First-principles data

Calculations on a Ta_{Si} center in 3C-SiC with DD-RSH-CAM yield a distance from the Ta atom to its nearest neighbour, C (charge +1) of 2.01 Å and a displacement of the Ta atom from the lattice site (charge +1) of 0.01 Å.